DFT results

zinc actinium oxide ZnAc2O4 [I4/mmm] by r2SCAN -> effective mass of electrons 0.49 m_e